First-principles data

Formula; Space group; System; Functional; Remark; Ionisation energy [eV]
CsRbAu2Se2; -; (010) film, about 11 Å thick (on the ordered crystal's own axes), with Na for the outermost Rb; HSE06@PBE; -; 4.88
Pb5S3SeTe; R3m; (11-20) surface, 6.4 Å film; PBEsol; -; 4.54
Al3PAs2(11-20) surface; P3m1, no. 156; film 7.9 angstroms in thickness; PBE; -; 5.48
ZrSe2; -; sheet; PBEsol; -; 5.54
Li3PS4(100) surface; I-42m, no. 121; film 5.6 angstroms in thickness; PBE; -; 5.72
GaAsP2; Cm, no. 8; isolated sheet, thickness 1 layer; PBE0@PBE; doubtful; 6.31
GaAlN2(11-20) surface; R3m, no. 160; film 9.4 angstroms in thickness; PBE+D4; -; 5.67
BaSiN2(001) surface; Cmce, no. 64; film 7.6 angstroms in thickness; PBE; -; 2.86